DFT results

Calculations on an O atom (of a hydroxyl; neighbours In at 2.19 Å (which has 6 O), In at 2.23 Å (6 O), In at 2.40 Å (5 O); H at 0.980 Å; 0.98 Å from the defect) at interstitial H (charge +1; as a hydroxyl; nearest metals In at 2.6 Å, In at 2.6 Å, In at 2.9 Å, In at 3.2 Å and Ga at 3.4 Å) in a-In-Ga-O (cation ratio In:Ga = 2:1) (broadening width 1 eV, energies corrected to reproduce the experimental peak in ZnO) with r²SCAN with a full core hole (remark: not checked against measurements; a learned potential made the glass) yield a maximum cross-section σ_max of the 1st of 2 O K-edge absorption peaks of 1.57 Mb and a maximum cross-section σ_max of O K-edge absorption peak 2 of 2 of 1.04 Mb.